compound & case & theory & remark & min. Al-O bond distance [angstrom] & longest Al–O bond [angstrom] & shortest Al–O_surf bond distance [angstrom] & distance from Al to the farthest surface O atom bonded to it [angstrom] & perpendicular height above the outermost heavy atom of the adsorbate-free substrate [angstrom] \\
\hline
hydroxylated α-Al2O3(0001), with 15.3 bridging OH per nm² & Al atom (in C4H10AlO4; bonded to 2 O, and to 3 O of the surface) of the adsorbed product of the step O-AlMe(OiPr)* + O3 → O-Al(OiPr)(OOOMe)* (earlier: AlMe2(OiPr) monomer binds at O-H and loses Me as CH4), coverage 0.73 per nm² & r²SCAN+rVV10 & the product may have lower forms & 1.78 & 1.81 & 1.77 & 2.06 & 1.2 \\